First-principles data

Si2GeSn (space group Cm) (-1.5% uniaxial strain along [010]) was studied in DFT (PBEsol) (remark: without LO-TO splitting), where its highest-frequency Γ mode without LO–TO splitting equals 434 cm^-1. Within r2SCAN meta-GGA, monoclinic Fr2Na3Cl5 (space group #12) is found to have an average nearest-neighbor distance around Cl (CN = 2) of 2.779 angstrom. monoclinic arsenic sulfoiodide (space group #12) was studied in DSH, where its calculated Eg equals 1.97 eV. Hf3S3Se2Te (space group P3m1) (+2.25% biaxial strain in the (0001) plane) was studied in r²SCAN+D3(BJ), where its out-of-plane strain normal to (0001) equals -1.093 %. tetragonal NaAgGa2Te4 (space group #82) was studied in MACE-MPA-0 (machine-learned potential), where its atomic volume equals 33.6 A^3/atom. Within DFT (PBEsol), trigonal RbLiZnF6 (space group #149) (uniaxial strain ∥ [0001]: -0.75%) is found to have an atomic volume of 15.4 A^3/atom. Within DFT (PBEsol), tetragonal InBSb2 (space group #115) is found to have an enthalpy of formation of 0.37 eV atom⁻¹. Within DFT (PBEsol), orthorhombic Ca2PdNiZn (space group #44) (biaxially strained by -1.5% in the (001) plane) (remark: without LO-TO splitting) is found to have a highest-frequency Γ mode without LO–TO splitting of 225 cm^-1. TaW3N4 (space group Amm2) was studied in DFT (PBEsol), where its enthalpy of formation equals -0.54 eV atom⁻¹. orthorhombic NbMo2Ru (space group #40) was studied in PET-OMAD-S (machine-learned potential), where its bulk modulus equals 239 GPa. β-MoNi4 (biaxially strained by +1.5% in the (001) plane) was studied in SevenNet-0 (machine-learned potential), where its strain-induced change in total energy equals 2.055 meV per atom and its average in-plane stress (σxx + σyy)/2 (tensile > 0) equals 1.797 GPa. Ga3BP3Sb (space group Amm2) was studied in HSE06 hybrid DFT, where its calculated Eg equals 1.54 eV.